DFT results

At the DFT (PBEsol) level, Ir₂Ru (#38) shows a density of states N(E) averaged over approximately EF ± 0.2 eV of 0.991 states/eV per atom. According to DFT-LDA, Ga₂SiTe (#156) (+1% biaxial strain parallel to (0001)) has an atomic volume of 25.6 Å3/atom.